Calculated properties

compound	symmetry	method	calculated band gap [eV]
PbCd7Cl12F6	P312	HSE06+D3	3.00
Sr3BiCuTi3O12	R3c, No. 161	DFT-HSE06	2.17